Simulation summary

Within r²SCAN+D3(BJ)-ATM, CuGeBiTe (R3m) is found to have a formation enthalpy of 0.04 eV per atom.
Within r²SCAN, InAu₂Sb (Pmmm) is found to have a formation enthalpy of -0.13 eV per atom.
MgPb4S4Se (C2/m) was studied in PET-OMAD-S (machine-learned potential), where its formation enthalpy equals -0.70 eV per atom.
Within HSE, VFe4AlSi2 (R-3m) (remark: doubtful: it includes the strain energy of another functional's geometry) is found to have a formation enthalpy of -0.11 eV per atom.
Within GGA-PBEsol, Pd₅Sn (C2) (remark: doubtful: it relaxed to a cell whose proportions differ from the given one's by over 8%) is found to have a formation enthalpy of -0.36 eV per atom.
KMgTeI (P3m1) was studied in mBEEF, where its formation enthalpy equals -1.32 eV per atom.
Within r²SCAN, Mo4PdSi5 (P4/mmm) is found to have a formation enthalpy of -0.12 eV per atom.
Within LDA, Hf2VRu (P4/mmm) (remark: not the ground state; doubtful) is found to have a formation enthalpy of -0.30 eV per atom.
VRuNi (P-6m2) was studied in RPA@r²SCAN, where its formation enthalpy equals -0.05 eV per atom.
Within r²SCAN, Nb₄TaTi₃Si₄ (C2/m) is found to have a formation enthalpy of -0.63 eV per atom.
Ca3Mg3Ag2Au4 (Cm) was studied in GGA-PBEsol, where its formation enthalpy equals -0.52 eV per atom.
LiCuTe (F4̄3m) was studied in GGA-PBEsol, where its formation enthalpy equals -0.46 eV per atom.
MgZn₂SbAs (C2/m) was studied in GGA-PBEsol, where its formation enthalpy equals -0.19 eV per atom.
FeGe₂ (Fmmm) was studied in HSE, where its formation enthalpy equals 0.10 eV per atom.
Within GGA-PBEsol, TaVN₂ (P321) is found to have a formation enthalpy of -1.24 eV per atom.
HgInF₅ (Cmcm) was studied in GGA-PBEsol, where its formation enthalpy equals -1.99 eV per atom.
Sc₂BiSbO₈ (Immm) was studied in GGA-PBEsol, where its formation enthalpy equals -2.20 eV per atom.
In the lab, ZnS (zinc blende, F-43m) shows a formation enthalpy of -203 kJ/mol (298 K). Within vdW-DF3-opt2, ZnS (P42/mnm) is found to have a formation enthalpy of -0.84 eV per atom.
Mg₂ZnCdHf₂O₈ (Imm2) was studied in r²SCAN+D3(BJ)-ATM, where its formation enthalpy equals -2.86 eV per atom.
NiWP₂ (P6₃/mmc) was studied in r²SCAN, where its formation enthalpy equals -0.51 eV per atom.
Ag₂ZnSiSe₄ (Pmn2₁) was studied in LDA (remark: doubtful: it includes the strain energy of another functional's geometry), where its formation enthalpy equals -0.30 eV per atom.
Lu₂Mn₃NiGe₄ (C222) was studied in HSE (remark: doubtful), where its formation enthalpy equals -0.49 eV per atom.
VTa₄HfC₆ (P3̄m1) was studied in r²SCAN, where its formation enthalpy equals -0.78 eV per atom.
Li₂MgZnAs₂ (P4̄m2) (2/2 SL) was studied in GGA-PBEsol, where its formation enthalpy equals -0.61 eV per atom.
Zr₂VGa₃ (R3̄m) was studied in r²SCAN, where its formation enthalpy equals -0.54 eV per atom.
AuCuIn₂Se₄ (I4̄) was studied in HSE, where its formation enthalpy equals -0.50 eV per atom.
Within GGA-PBEsol, TiPdNiSn (F4̄3m) is found to have a formation enthalpy of -0.53 eV per atom.
Within r²SCAN, Cd₂SePo (I4̄2d) is found to have a formation enthalpy of -0.55 eV per atom.
Al₄P₂AsSb (I4̄2m) was studied in rVV10 (remark: doubtful: it includes the strain energy of another functional's geometry), where its formation enthalpy equals -0.46 eV per atom.
Within GGA-PBEsol, LaSF (P6₃/mmc) is found to have a formation enthalpy of -3.12 eV per atom.
Within WC, Hg₂Zn₂Se₃Te (P4̄m2) is found to have a formation enthalpy of -0.37 eV per atom.
AgCuZnSiS4 (I-4) was studied in HSE, where its formation enthalpy equals -0.64 eV per atom.